Calculated properties

Compound	Space group	Functional	Magnetic moment [Bohr magnetons per atom]
CuPS	Pnma, #62	r2SCAN+rVV10	0.00
Al3LiGeSb2	Imm2, #44	HSEsol	0.00
GaCuS2	Pna2_1, #33	r2SCAN meta-GGA	0.00
Al3Cu2	P-3m1, #164	r2SCAN meta-GGA	0.00
Ti12La14O45	P312, #149	r2SCANh	0.00
Ti2GeN	P6_3/mmc, #194	r2SCAN meta-GGA	0.00
Ir2Rh3Sr2B4	F222, #22	r2SCAN meta-GGA	0.00
SnCr2O6	P4_2/mnm, #136	r2SCAN+U	0.44